Computed values

compound & symmetry & case & functional & result \\
\hline
PbTe & Fm-3m & Sb substituting for Te, 1 in 16 & LDA & lattice constant a 6.363 Å; mean distance from the doped site to its 6 nearest neighbours 3.112 Å; change in volume per atom -0.929 % \\
MgCdZn2O4 & P3m1 & - & PBEsol & lattice constant a 3.305 Å; lattice constant c 10.84 Å \\
GaAl2 & C2/m & - & PBEsol & lattice constant a 14.74 Å; lattice constant b 2.935 Å; lattice constant c 4.845 Å; density 4.103 g/cm³; mean distance to the nearest neighbour 2.827 Å; β of the conventional cell 107.2 ° \\
NaLi3C4 & Pmm2 & - & PBE & lattice constant a 3.813 Å; lattice constant b 4.979 Å; lattice constant c 5.683 Å \\